Ca₂Pd₄SnSi₃ (P4̄m2) / DFT-LDA / DOS near E_F (about ±0.4 eV) 0.475 states/eV per atom
UAsS (P4/nmm), (001) facet, 7.9 Å thick layer / HISS (remark: doubtful: it includes the strain energy of another functional's geometry) / surface energy σ 0.17 J m-2